Computed values

Within PW6B95-D3(BJ)//ωB97X-D3(BJ), the gas-phase reaction HfCl4 + cyclo[OSiH2OSiH2] → Hf(OSiH2OSiH2Cl)Cl3 (second reactant: a molecular model of a siloxane ring of two Si; surface modeled: silica) (remark: not checked against measurements) is found to have a singlet TS enthalpy relative to isolated reactants (T = 298 K) of -48.5 kJ mol⁻¹.
the gas-phase reaction TaEt5 + H2S → TaEt4(SH) + C2H6 was studied in r2SCAN-D4//PBE0-D3(BJ) (remark: not checked against measurements; the barrier from the reactants' complex may be much higher), where its Δ‡H (one step, 298 K, from separated reactants) equals 15.9 kJ mol⁻¹.
the gas-phase reaction HCl + cyclo[OSiH2OSiH2OSiH2] → HOSiH2OSiH2OSiH2Cl (second reactant: a molecular model of a siloxane ring of three Si; surface modeled: silica) was studied in PW6B95-D3(BJ)//ωB97X-D3(BJ) (remark: not checked against measurements; part of the path wasn't followed, so the barrier may be higher), where its singlet TS enthalpy relative to isolated reactants (T = 298 K) equals 78.1 kJ mol⁻¹.
gas-phase abstraction from AlCl3 by SiCl3 to form AlCl2 and SiCl4 was studied in ωB97M-V//ωB97X-D3(BJ) (remark: this method missed its lab check on activation energies), where its ΔH‡(298 K) relative to separated reactants on the doublet surface equals 37.9 kJ mol⁻¹.
the gas-phase reaction TaF5 + H2 → TaHF4 + HF was studied in CCSD(T)//PBE0-D3(BJ) (remark: not checked against measurements; the saddle lies below the separated products), where its Δ‡H (one step, 298 K, from separated reactants) equals 155.9 kJ mol⁻¹.
the gas-phase reaction SiH3F → SiHF + H2 was studied in RPBE//PBE0-D3(BJ) (remark: the same calculation in ωB97M-V missed its lab check on main-group barriers), where its one-step enthalpy of activation, 298 K equals 241.4 kJ mol⁻¹.
Within PW6B95-D3(BJ)//ωB97X-D3(BJ), the gas-phase reaction MoH2Cp2 + Si(O)(OSiH3)2 → MoH(OSiH(OSiH3)2)Cp2 (second reactant: a molecular model of a silanone, which is an Si=O; surface modeled: silica) (remark: not checked against measurements) is found to have a singlet TS enthalpy relative to isolated reactants (T = 298 K) of -42.7 kJ mol⁻¹.
the gas-phase reaction Si(NHMe)4 → SiH(NHMe)3 + HN=CH2 was studied in r2SCAN-D4//PBE0-D3(BJ) (remark: not checked against measurements), where its Δ‡H at 298 K (one step) equals 313.6 kJ mol⁻¹.
Within r2SCAN-D4//PBE0-D3(BJ), the gas-phase reaction Ga(hfac)3 + H2O → Ga(OH)(hfac)2 + Hhfac (hfac: hexafluoroacetylacetonato) (remark: not checked against measurements; the saddle lies below the separated products; the barrier from the reactants' complex may be much higher) is found to have a Δ‡H (one step, 298 K, from separated reactants) of 66.1 kJ mol⁻¹.
the gas-phase reaction AlMe2(OiPr) + NH3 → AlMe(NH2)(OiPr) + CH4 was studied in ωB97M-V//PBE0-D3(BJ) (remark: not checked against measurements; the barrier from the reactants' complex may be much higher), where its Δ‡H (one step, 298 K, from separated reactants) equals 27.3 kJ mol⁻¹, its single-step activation free energy from separated reactants at 298 K and 1 bar equals 75 kJ mol⁻¹, its single-step activation free energy from separated reactants at 500 K and 1 bar equals 106 kJ mol⁻¹ and its single-step activation free energy from separated reactants at 700 K and 1 bar equals 137 kJ mol⁻¹.
Within PBE0-D3(BJ), the gas-phase reaction AlMe2(OEt) → AlHMe2 + MeCHO (remark: not checked against measurements; the saddle lies below the separated products) is found to have a Δ‡H at 298 K (one step) of 152.1 kJ mol⁻¹ and a ΔS^‡ for one step at 298 K, 1 bar of -16 J/(mol K).
Within optB88-vdW//PBE0-D3(BJ), the gas-phase reaction CH3CH(OH)CH2NCH2 → CH3CHCHNCH2 + H2O (remark: the same calculation in ωB97M-V missed its lab check on main-group barriers) is found to have a one-step enthalpy of activation, 298 K of 221.1 kJ mol⁻¹.